Simulation summary

crystal  symmetry  case  functional  εzz (z normal to the (001) plane) [%]
HgTe  P4₂/mnm  +1% (001) biaxial strain  r²SCAN  -0.869
InGa2AlP4  P-42m  -0.5% biaxial strain in the (001) plane  r²SCAN  0.454
AgCuIn₂Te₄  I4̄2m  -2% (001) biaxial strain  r²SCAN  2.532
Sr₂Cr₃As₂O₂  I4̄m2  -3% (001) biaxial strain  r²SCAN  4.008
ordered InP₀.₂As₀.₈  I4̄m2  -1.2% (001) biaxial strain  r²SCAN  1.296
Ni2AuGa  P4/mmm  +1.2% biaxial strain in the (001) plane  r²SCAN  -1.574
scheelite CaWO₄  -  +0.75% (001) biaxial strain  r²SCAN  -0.523
MnRh₂Al₃  P4/mmm  +0.75% (001) biaxial strain  r²SCAN  -0.805
Y₈Si₅C  I4̄  -1.2% (001) biaxial strain  r²SCAN  0.477
HfTiAu2  P4mm  -1.5% biaxial strain in the (001) plane  r²SCAN  1.827
rutile-type ZrO₂  -  +3% (001) biaxial strain  r²SCAN  -1.718
Mg₂CdZnO₄  P4mm  -3% (001) biaxial strain  r²SCAN  6.452
Sr₂GeO₄  I4/mmm  +1% (001) biaxial strain  r²SCAN  -0.657
In₂AlP₂As  I4̄m2  +1.6% (001) biaxial strain  r²SCAN  -1.750
zircon-type BiVO₄  -  +1.6% (001) biaxial strain  r²SCAN  -0.957
La₂Zn₂AsSbO₂  P4mm  +0.8% (001) biaxial strain  HSE06  -0.710
CuGeP₂  I4̄2d  -1% (001) biaxial strain  r²SCAN  1.250
Rb₂CrF₅  P4/mmm  +4.5% (001) biaxial strain  HSE06  -0.769
θ-MnN  I4/mmm  +0.8% biaxial strain in the (001) plane  r²SCAN  -0.392
scheelite YNbO₄  -  +2.4% (001) biaxial strain  r²SCAN  -1.462
Al3PSb2  I-4m2  -3% biaxial strain in the (001) plane  r²SCAN  2.825
Ta2Co  I4/mcm  -3% biaxial strain in the (001) plane  r²SCAN  2.354
YZr₂N₃  I4/mmm  +1% (001) biaxial strain  r²SCAN  -0.447
WOCl4  I4  -0.5% biaxial strain in the (001) plane  r2SCAN+rVV10  0.097
PdCo₈  I4/mmm  +3% (001) biaxial strain  r²SCAN  -3.831
ordered Mg₀.₅Zn₀.₅O  P4/nmm  -2% (001) biaxial strain  r²SCAN  1.945
In4N2PAs  I-4  -1.5% biaxial strain in the (001) plane  r²SCAN  1.869
CaAuF₅  P1̄  -1% (001) biaxial strain  r²SCAN  0.718
Y₂SiMoO₈  I4̄  -1.2% (001) biaxial strain  r²SCAN  1.006
ZnAlBO₄  I4̄  -1.6% (001) biaxial strain  r²SCAN  2.108
ordered Ge₀.₂₅Si₀.₇₅  P4̄m2  -1.5% (001) biaxial strain  r²SCAN  1.091
SrMg2Bi2  I4/mmm  +2% biaxial strain in the (001) plane  HSE06  -0.949